Computed values

- cubic Mo (molybdenum) (Im3̄m), Si dissolved: RPBE on r²SCAN geometries (remark: the same calculation in r2SCAN missed its lab check on differences between solutes) activation energy for vacancy-mediated diffusion at equilibrium, referenced to the most stable site 3.86 eV
- cubic Rh (metallic rhodium) (Fm3̄m), Ir dissolved: RPBE on r²SCAN geometries (remark: the same calculation in r2SCAN missed its lab check on differences between solutes) activation energy for vacancy-mediated diffusion at equilibrium, referenced to the most stable site 3.83 eV
- Ru (P63/mmc), dissolved Mo: optB86b-vdW on r²SCAN geometries (remark: the same calculation in r2SCAN missed its lab check on differences between solutes) activation energy for vacancy-mediated diffusion at equilibrium, referenced to the most stable site 5.18 eV
- W (Im-3m), dissolved Cu: RPBE on r²SCAN geometries (remark: the same calculation in r2SCAN missed its lab check on differences between solutes) activation energy for vacancy-mediated diffusion at equilibrium, referenced to the most stable site 4.75 eV